Calculated properties

According to r²SCAN, Lu3 Pt4 (space group R-3, No. 148) (cell and coordinates from the r²SCAN meta-GGA) has a mean Fermi velocity of 5.16 ×10⁵ m/s. At the r²SCAN level, Bi2 S6 Ta3 (space group P6<sub>3</sub>/mcm, No. 193) (cell and coordinates from the r²SCAN meta-GGA) shows a mean Fermi velocity of 4.54 ×10⁵ m/s. According to HSE, thiospinel CuZr<sub>2</sub>S<sub>4</sub> (cell and coordinates from the r²SCAN meta-GGA) has a mean Fermi velocity of 5.31 ×10⁵ m/s. According to r²SCAN, CsCl-type MgPd (cell and coordinates from the r²SCAN meta-GGA) (remark: the lattice has imaginary phonons at 295 K in one or more functionals) has a mean Fermi velocity of 9.99 ×10⁵ m/s.